Computed values

| compound | case | functional | shortest bond from adsorbate Te to surface Cu [Å] | largest change in Te-C bond length on adsorption [Å] |
|---|---|---|---|---|
| TeEt2 adsorbed on bare Cu(111) | not dissociated, surface concentration 1.14E14 cm-2 | r²SCAN+rVV10 | 2.56 | 0.035 |